Computed values

La<sub>2</sub>RhIr<sub>3</sub> (R-3m)
functional: r2SCAN meta-GGA
Ir 5d orbital occupancy per atom: 7.9
occupied Ir 5d band center relative to the Fermi level: -2.66 eV

Cs<sub>2</sub>AgU<sub>3</sub>S<sub>8</sub> (Cm)
functional: r²SCAN+rVV10
Cs 5p orbital occupancy per atom: 6.0
occupied Cs 5p band center relative to the Fermi level: -8.84 eV
Ag 4d orbital occupancy per atom: 9.8
occupied Ag 4d band center relative to the Fermi level: -3.55 eV
U 6d orbital occupancy per atom: 2.4
U 5f orbital occupancy per atom: 2.8

Zr<sub>3</sub>CP (Cmcm)
functional: r2SCAN meta-GGA
Zr 4d orbital occupancy per atom: 3.0
occupied Zr 4d band center relative to the Fermi level: -2.32 eV
C 2p orbital occupancy per atom: 3.3
occupied C 2p band center relative to the Fermi level: -3.05 eV
P 3p orbital occupancy per atom: 3.8
occupied P 3p band center relative to the Fermi level: -3.85 eV

La3FeBr3 (P21/m)
functional: r²SCAN+rVV10
Br 4p orbital occupancy per atom: 5.3
occupied Br 4p band center relative to the valence band maximum: -5.00 eV